crystal & functional & remark & result \\
\hline
P-3m1 La2O2S(0001) on Cmce LaOS(110) & r2SCAN+rVV10 & - & work of separation 0.814 J/m²; shortest distance across 2.34 Å; interface dipole 0.522 eV \\
RuAl(110) [Pm$\bar{3}$m]/VFeSb(110) [F$\bar{4}$3m], lattice match 2 & r2SCAN+rVV10 with HSE06 band edges & this method failed a lab check: a barrier's change between two metals on one substrate & electron barrier 0.643 eV; hole barrier 0.802 eV \\
NaF(100) [Fm$\bar{3}$m]/MgTe(10$\bar{1}$0) [P6$_3$mc] interface & r2SCAN+rVV10 with HSE06 band edges & - & valence offset (film less substrate) -4.98 eV; conduction offset (film less substrate) 0.741 eV \\
LaYO$_3$(100) [Pnma]/ScAlN$_2$(010) [Pmc2$_1$] [wurtzite (10-10)] interface & r2SCAN+rVV10 with HSE06 band edges & - & valence offset (film less substrate) -1.49 eV; conduction offset (film less substrate) 0.658 eV \\
monolayer WSe2 on TiS2 & r2SCAN+rVV10 with HSE06 band edges & this method failed a lab check: a barrier's change between two contacts, against spectra & electron barrier 1.87 eV; hole barrier -0.123 eV \\
HfTe$_3$(001) [P2$_1$/m]/FeS$_2$(100) [Pa$\bar{3}$] & r2SCAN+rVV10 with HSE06 band edges & this method failed a lab check: a barrier's change between two metals on one substrate & electron barrier 0.925 eV; hole barrier 1.31 eV \\
P212121 GeF2(101) on R-3c Al2O3(01-12) & r2SCAN+rVV10 with HSE06 band edges & - & valence offset (film less substrate) 0.349 eV; conduction offset (film less substrate) -2.71 eV \\
SrTiO$_3$(100) [Pm$\bar{3}$m]/PtGeSe(100) [Pca2$_1$] interface, lattice match 2 & r2SCAN+rVV10 with HSE06 band edges & - & valence offset (film less substrate) -2.41 eV; conduction offset (film less substrate) 0.0241 eV \\
Co$_2$MnAl(100) [Fm$\bar{3}$m] on NbPd$_3$(001) [I4/mmm] & r2SCAN+rVV10 & - & work of separation 5.89 J/m²; shortest distance across 2.56 Å; contact potential -0.447 eV \\
ZrSiO$_4$(100) [I4$_1$/amd] on CaZn$_2$P$_2$(0001) [P$\bar{3}$m1] & r2SCAN+rVV10 & - & work of separation 0.527 J/m²; shortest distance across 2.06 Å; interface dipole -0.456 eV \\
R-3m KLaO2(10-14) on P42/mnm MgF2(100) & r2SCAN+rVV10 with HSE06 band edges & - & valence offset (film less substrate) 5.31 eV; conduction offset (film less substrate) 0.810 eV \\
PrOBr(001) [P4/nmm]/Ge(110) [Fd$\bar{3}$m] interface, lattice match 2 & r2SCAN+rVV10 with HSE06 band edges & 4f levels left out & valence offset (film less substrate) -3.04 eV; conduction offset (film less substrate) 1.66 eV \\